According to ωB97M-V/SMD//B3LYP-D4, the transition state in the aqueous cleavage of the Ge-Ge bond of GeH(GeH3)(OH)-GeH3 (a cluster model of germanium) by HF (3 further explicit waters, etchant at 1 mol/L, direct path with no adduct; at this point: Ge-F forms, Ge-Ge breaks and 2 H transfers) has a Ge-Ge Wiberg bond order (bond to the leaving group) of 0.04, an intrinsic atomic orbital charge on the central Ge of 1.06 e, an intrinsic atomic orbital charge on the leaving Ge of -0.36 e and a Ge-F Wiberg bond order (forming bond) of 0.58.
At the ωB97M-V/SMD//B3LYP-D4 level, the first intermediate in the aqueous cleavage of the Ge-Ge bond of GeH2(OH)-GeH3 (a cluster model of germanium) by OH⁻ (3 further explicit waters, etchant at 1 mol/L, associative path; at this point: adduct) shows a Ge-Ge Wiberg bond order (bond to the leaving group) of 0.95, an intrinsic atomic orbital charge on the central Ge of 0.69 e and an intrinsic atomic orbital charge on the leaving Ge of 0.21 e.
According to ωB97M-V/SMD//B3LYP-D4, the first intermediate in the aqueous cleavage of the Ge-Ge bond of Ge(GeH3)(OH)2-GeH3 (a cluster model of germanium) by OH⁻ with N(CH3)4⁺ (3 further explicit waters, etchant at 1 mol/L, its parts already together, associative path; at this point: adduct) has a Ge-Ge Wiberg bond order (bond to the leaving group) of 0.92, an intrinsic atomic orbital charge on the central Ge of 0.94 e and an intrinsic atomic orbital charge on the leaving Ge of 0.22 e.
According to ωB97M-V/SMD//B3LYP-D4, the first transition state in the aqueous oxidation of the Ge-Ge bond of GeF3-GeH3 (a cluster model of germanium) by H2O2 (3 further explicit waters, etchant at 1 mol/L, multistep oxidation; at this point: Ge-O forms, Ge-Ge breaks and H transfer) has a Ge-Ge Wiberg bond order (bond to the leaving group) of 0.86, an intrinsic atomic orbital charge on the central Ge of 1.46 e and an intrinsic atomic orbital charge on the leaving Ge of 0.38 e.